DFT results

compound & space group & system & method & remark & result \\
\hline
Mo$_{3}$W$_{2}$Ta$_{3}$ & Immm & (010)-oriented surface, 11.2 Å thin film & r2SCAN & - & average nearest-neighbor distance 2.709 Å; height difference between the highest and lowest nuclei in the film 8.982 Å; shortest interatomic contact 2.657 Å \\
Ni3Cu2 & R-3m & (10-11) surface, 4.3 Å film & optB88-vdW & - & DOS within ~0.2 eV of E$_{F}$ 1.328 states/eV per atom; spin polarization near the Fermi level -73.72 %; maximum site-projected spin moment 0.695 μ_B \\
CSi$_{7}$ & C2/m & (100)-oriented surface, 11.2 Å thin film & vdW-DF-cx & doubtful: it includes the strain energy of another functional's geometry & surface formation energy -0.38 J/m2 \\
NiF$_{3}$ & R$\bar{3}$ & - & vdW-DF & doubtful: it includes the strain energy of another functional's geometry & ΔH$_{f}$ -1.76 eV/atom \\
SnPb$_{4}$S$_{2}$Se$_{3}$ & R$\bar{3}$m & (11$\bar{2}$0)-oriented surface, 8.5 Å thin film & r2SCAN & - & valence band maximum below the vacuum level 4.50 eV \\
BiRhBaO$_{6}$ & P312 & $\mathrm{Ba_{i}}^{0}$, 27-site supercell & r2SCAN & - & total spin magnetic moment of the cell 4 μ_B; maximum site-projected spin moment 0.710 μ_B \\
V3Mo2Rh & P4/mmm & (110) surface, 4.3 Å film & SG4 & doubtful: it includes the strain energy of another functional's geometry & surface formation energy 2.85 J/m2 \\
SnZrS$_{2}$Se$_{2}$ & Pmn2$_{1}$ & isolated sheet, 2 monolayers & MS-B86bl & doubtful & valence band maximum below the vacuum level 6.18 eV \\
Mn2Rh3Sb & P-3m1 & (10-10) surface, 15.0 Å film & HSE06 & - & calculated energy gap 0.00 eV \\
Al$_{3}$Ba$_{2}$ & P$\bar{1}$ & $\mathrm{V_{Al}}^{0}$ (site 1 of 2), 30-site supercell & r2SCAN+SOC & - & DOS within ~0.4 eV of E$_{F}$ 0.561 states/eV per atom \\
Mg7NiO8 & P4/mmm & neutral O vacancy (site 3 of 4), 32-atom cell & HISS & doubtful & calculated width of the largest electronic gap close to E$_{F}$ 1.993 eV \\
TlCa$_{2}$NaI$_{6}$ & Amm2 & $\mathrm{Se_{I}}$ (site 1 of 4), 1/18 substitution & PBEsol & doubtful: the moment doesn't fit the electron count, so bands are partly filled on this k-mesh & total spin magnetic moment of the cell 0.751 μ_B; maximum site-projected spin moment 0.206 μ_B \\
RbKMgH4 & I4mm & - & PBEsol+D3(BJ) & doubtful & m$_{h}$* (harmonic average over directions) 1.419 m0 \\
GaRhMg$_{4}$ & I4/mcm & $\mathrm{V_{Ga}}^{0}$, 24-site supercell, all Δμ = 0 relative to the elemental phases & r2SCAN & - & E$_{form}$ 1.69 eV \\
reidite (ZrSiO$_{4}$) & - & $\mathrm{Fe_{Zr}}$, 1/8 substitution & PBEsol+DMFT & - & largest paramagnetic-state d-shell local moment at long times 4.272 μ_B; max. d-shell μ$_{inst}$ 4.361 μ_B \\
Rh$_{2}$Ba$_{8}$AsP & P$\bar{1}$ & - & PBEsol & - & average distance from As to its 6 nearest neighbors 3.173 Å \\
Ti3MoCu2 & P4/mmm & - & SevenNet-0 (machine-learned potential) & - & isotropic shear modulus μ (Hill approximation) 15.64 GPa; VRH-averaged elastic modulus E 45.01 GPa; c$_{11}$ 160.7 GPa; c$_{12}$ 114.2 GPa; c$_{13}$ 107.7 GPa; c$_{33}$ 136.3 GPa \\
WSrO$_{4}$ & C2/c & $\mathrm{Lu_{Sr}}$, 1/4 substitution & LDA & doubtful: it includes the strain energy of another functional's geometry & ΔE$_{sub}$ 0.93 eV \\
Sn$_{2}$BaGe$_{2}$ & I4/mmm & $\mathrm{V_{Ba}}^{0}$, 25-site supercell & HSE12 & - & DOS within ~0.4 eV of E$_{F}$ 0.335 states/eV per atom \\
CuRu$_{3}$Ta$_{2}$Ti$_{2}$ & R3m & (11$\bar{2}$0)-oriented surface, 4.4 Å thin film & r2SCAN & - & surface formation energy 2.24 J/m2 \\
CuAsSe2 & Pnma & neutral Se interstitial, 32-atom cell & rVV10 & - & maximum atomic displacement in the host lattice 1.448 Å \\
IrRu$_{3}$W$_{4}$ & Fmm2 & - & PET-OMAD-S (machine-learned potential) & - & transverse wave speed c$_{T}$ in a polycrystalline solid 2.735 km/s; elastic-constant Debye temperature T$_{D}$ 373.3 K \\
Cu$_{9}$Hf$_{2}$Sc & C2/m & $\mathrm{Au_{Cu}}$ (site 3 of 3), 1/27 substitution & OFR2 & doubtful: it includes the strain energy of another functional's geometry & ΔE$_{sub}$ -0.23 eV \\
TlAuS$_{2}$ & P4/mbm & (100)-oriented surface, 11.1 Å thin film & HSE06 & - & electron affinity (EA) 4.77 eV \\
CsCl-type CaPd & Pm-3m & - & PET-OMat-S (machine-learned potential) & - & ΔH$_{f}$ -0.66 eV/atom \\
SnGe3SeTe3 & Pm & - & HSE06 & - & calculated width of the largest electronic gap close to E$_{F}$ 0.604 eV; calculated HOMO-LUMO energy gap ΔE$_{HL}$ 0.604 eV \\
Co$_{2}$Zr$_{2}$Sc$_{3}$ & - & thin (001)-oriented layer, thickness ≈ 15 Å, indices referred to the ordered cell, Y substituted for the outermost Sc & PBEsol & - & average nearest-neighbor distance 2.535 Å; vertical distance between the top and bottom atoms 13.99 Å; substituent–host NN distance in the slab 2.579 Å \\
CuPt$_{2}$Mo & P4/mmm & (110)-oriented surface, 7.8 Å thin film & HSE06 & - & calculated energy gap 0.00 eV \\
Eu$_{2}$OI$_{2}$ & Ibam & - & PBE0 & - & calculated width of the largest electronic gap close to E$_{F}$ 2.115 eV; calculated HOMO-LUMO energy gap ΔE$_{HL}$ 2.115 eV; maximum site-projected spin moment 6.798 μ_B \\
BiSnAu$_{3}$In$_{4}$ & P3m1 & $\mathrm{Ge_{In}}$ (site 4 of 4), 1/16 substitution & rev-vdW-DF2 & doubtful: it includes the strain energy of another functional's geometry & ΔE$_{sub}$ 0.44 eV \\
Sc$_{2}$MgO & R3m & (11$\bar{2}$0)-oriented surface, 9.6 Å thin film & HSE06 & - & DOS within ~0.2 eV of E$_{F}$ 0.630 states/eV per atom \\
Mg$_{2}$SrAsP & Cmmm & - & HSE06 & - & ΔH$_{f}$ -0.96 eV/atom \\